1. Sr2CaS3 [P-3m1]: MACE-MPA-0 (machine-learned potential) volume per atom 26 Å³ per atom
2. SnPbGe3Si3 [Pm], +1.6% biaxial strain in the (001) plane: DFT (LDA) volume per atom 24 Å³ per atom
3. barium silicide [#194], using the SrSi2 cell parameters: DFT-PBEsol phonon-limited in-plane resistivity ρab at 300 K 22.68 μΩ·cm, c-axis electron-phonon resistivity at 300 K 44.20 μΩ·cm, EPC constant λ 0.483, mean free path le of conduction electrons at 300 K 6.562 nm
4. InZn2AgO4 [#121], -2% strain applied along the [110] axis: DFT-PBEsol calculated band-gap energy 0.0 eV
5. CuIn [#194], 20 GPa: DFT-r2SCAN cell parameter a 3.954 Å, cell parameter along the c axis 4.684 Å, D_calc 9.340 g/cm^3, average distance from each atom to its closest neighbor 2.454 Å, minimum first-shell distance around Cu 2.342 Å, longest Cu bond length in the first coordination shell 2.566 Å
6. wurtzite magnesium selenide, (10-10)-plane biaxial strain: +1.2%: DFT-r2SCAN cell parameter along the c axis 6.887 Å, D_calc 3.236 g/cm^3, average distance from each atom to its closest neighbor 2.574 Å, minimum first-shell distance around Se 2.574 Å, longest Se bond length in the first coordination shell 2.591 Å, perpendicular strain ε⊥ along the (10-10) normal -1.201 %; vs experiment: unstrained MgSe (hexagonal, P63mc): a = 4.145, c = 6.723 Å; unstrained MgSe (phase not stated): density 4.21 g/cm³
7. Sn2CdSe2Te [#156], (0001)-plane biaxial strain: +3%: DFT-r2SCAN (remark: without LO-TO splitting) highest Γ-point phonon frequency 142 cm⁻¹
8. Ag3CsSe2 [#164]: DFT-PBEsol formation enthalpy -0.4 eV atom⁻¹